Calculated properties

optB88-vdW predicts that a freestanding sheet of S4 Ta1 W1 (Cm, monoclinic) (1 layer thick) has a calculated VBM–CBM gap of 0.0 eV.